Simulation summary

* orthorhombic barium copper oxide (Ba2CuO3) (Immm): r2SCAN meta-GGA lattice parameter a 3.797 Å, b 4.117 Å, length of lattice vector c 13.07 Å
* tetragonal Al15La8NiPd12Pt4 (I-4m2): r2SCAN meta-GGA lattice parameter a 8.743 Å, length of lattice vector c 20.45 Å
* Fe3Co4Pt2Ni (P4mm): r2SCAN meta-GGA lattice parameter a 2.809 Å, length of lattice vector c 15.39 Å
* tetragonal Al3AsN2 (I-4m2), selenium on the arsenic site, under -0.75% of biaxial strain in the (001) plane (on the ordered crystal's own axes), 20% Se: DFT (PBEsol) lattice parameter a 3.395 Å, length of lattice vector c 14.25 Å, mean dopant–neighbour distance over the 4 closest atoms 2.396 Å, volume change per atom 0.057 %
* YSc3In2N6 (Amm2): r2SCAN meta-GGA lattice parameter a 4.646 Å, b 4.647 Å, length of lattice vector c 13.87 Å
* tetragonal barium zinc nitride (Ba4Zn4N) (I4/mmm), potassium on the barium site, 1 in 16: r2SCAN meta-GGA lattice parameter a 7.921 Å, length of lattice vector c 8.685 Å, average distance from the dopant site to its nearest neighbor 3.010 Å, volume change per atom 0.196 %
* La2Co4Ge3P (P4mm): DFT (PBEsol) lattice parameter a 3.976 Å, length of lattice vector c 10.21 Å
* ZrPt3Se5Te3 (P3m1): r²SCAN+rVV10 lattice parameter a 3.858 Å, length of lattice vector c 22.29 Å
* cubic molybdenum cobalt silicide (MoCoSi) (F-43m), nickel on the cobalt site, 1 in 8: DFT (PBEsol) lattice parameter a 5.495 Å, mean dopant–neighbour distance over the 8 closest atoms 2.400 Å, volume change per atom 0.198 %
* tetragonal CoGa3 intermetallic (P42/mnm): DFT (PBEsol) lattice parameter a 6.192 Å, length of lattice vector c 6.378 Å, D_calc 7.282 g/cm3, ⟨dNN⟩ 2.350 Å, minimum interatomic distance 2.346 Å [expt.: a = 6.26, c = 6.48 Å (CoGa3 type, tP16)]
* tetragonal Cr5Rh intermetallic (P4/mmm), cobalt on the chromium site (13-fold site), 1 in 20: r2SCAN meta-GGA (remark: doubtful) lattice parameter a 2.966 Å, length of lattice vector c 8.970 Å, mean dopant–neighbour distance over the 13 closest atoms 2.723 Å, volume change per atom -0.571 %
* monoclinic Ge2NiSi2Ti3 (Pm), vanadium on the titanium site (6-fold site), 1 in 12: r2SCAN meta-GGA lattice parameter a 4.910 Å, b 3.613 Å, length of lattice vector c 6.797 Å, mean dopant–neighbour distance over the 6 closest atoms 2.498 Å, volume change per atom -0.983 %
* cubic vanadium chromium manganese germanide (VCrMnGe) (F-43m): r2SCAN meta-GGA (remark: doubtful) lattice parameter a 5.826 Å, D_calc 7.741 g/cm3, ⟨dNN⟩ 2.523 Å, minimum interatomic distance 2.523 Å
* tetragonal Pd3Sn intermetallic (I4/mmm): r2SCAN meta-GGA lattice parameter a 4.098 Å, length of lattice vector c 7.623 Å
* Cd4SeTe3 (Pc), Bi substituting for Te (site 2 of 3), 1 in 12: r2SCAN meta-GGA lattice parameter a 7.951 Å, b 9.106 Å, length of lattice vector c 7.937 Å, mean dopant–neighbour distance over the 4 closest atoms 2.857 Å, volume change per atom 0.406 %
* antimony trisulfide (Sb2S3), nanosheet: DFT (PBEsol) lattice parameter a 3.808 Å, b 10.74 Å, distance between the outermost atomic planes 4.962 Å